DFT results

| Crystal | Space group | System | Theory | Remark | Surface energy [J/m²] | measured |
|---|---|---|---|---|---|---|
| rutile TiO2 | P42/mnm | (100) surface, 7.0 Å film | PBE | - | 0.71 | TiO2 (rutile, P42/mnm): mean surface energy = 2.2 J/m² (surface enthalpy) |
| ZrSiTe(100) surface | P4/nmm, #129 | 5.5 Å film | PET-MAD-S 1.6 (machine-learned potential) | - | 1.52 | - |
| Sc$_{2}$InGaN$_{4}$ (scandium indium gallium nitride) | P2$_{1}$/m, #11 | (010) surface plane, 4.7 Å film | r²SCAN | doubtful: it includes the strain energy of another functional's geometry | 2.37 | - |
| GaInN$_{2}$ (gallium indium nitride) | R$\bar{3}$m, #166 | (10$\bar{1}$0) surface plane, 4.5 Å film | PBE | doubtful: it includes the strain energy of another functional's geometry | 1.28 | - |
| Al$_{2}$PAs(11$\bar{2}$0) surface | R3m, #160 | 4.0 Å film | PBE | - | 0.62 | - |
| Al2CTe | R3m | (11-20) surface, 9.1 Å film | PBE+D3(BJ) | doubtful: it includes the strain energy of another functional's geometry | 0.67 | - |
| L12 Ni$_{3}$Al(111) surface | - | 4.1 Å film | optB88-vdW | doubtful: it includes the strain energy of another functional's geometry | 2.27 | - |
| Mn-Pd-Ni compound Mn$_{2}$PdNi | P4/mmm, #123 | (110) surface plane, 4.1 Å film | PBEsol | - | 1.86 | - |
| zinc-blende GaAs(110) surface | F$\bar{4}$3m, #216 | 14.2 Å film | PBE+D3(BJ) | doubtful: it includes the strain energy of another functional's geometry | 0.80 | surface energy = 0.76 J/m² (single crystal, (110) face, double cantilever beam) |
| Sc$_{2}$AlN$_{3}$ (scandium aluminum nitride) | Cmc2$_{1}$, #36 | (100) surface plane, 16.0 Å film | PBEsol | - | 1.57 | - |
| Ti3NbN4 | I4/mmm | (100) surface, 4.3 Å film | optB88-vdW | doubtful: it includes the strain energy of another functional's geometry | 1.61 | - |
| YSc$_{2}$N$_{3}$ (yttrium scandium nitride) | P$\bar{3}$m1, #164 | (10$\bar{1}$0) surface plane, 11.2 Å film | AM05 | doubtful: it includes the strain energy of another functional's geometry | 3.24 | - |
| body-centered cubic W(111) surface | - | 3.6 Å film | PBEsol | - | 3.88 | W (Im-3m): mean surface energy = 2.8 J/m² (solid-vapor surface) |
| Ni-Pt compound NiPt | R$\bar{3}$m, #166 | (11$\bar{2}$0) surface plane, 5.4 Å film | SevenNet-0 (machine-learned potential) | - | 2.07 | - |
| alpha-Ti(11$\bar{2}$0) surface | P6$_{3}$/mmc, #194 | 8.8 Å film | PBEsol | doubtful: it includes the strain energy of another functional's geometry | 2.27 | Ti (P63/mmc): mean surface energy = 1.7 J/m² |
| ferroelectric LiTaO3 | R3c | (11-20) surface, 7.7 Å film | PBE | doubtful: it includes the strain energy of another functional's geometry | 1.32 | - |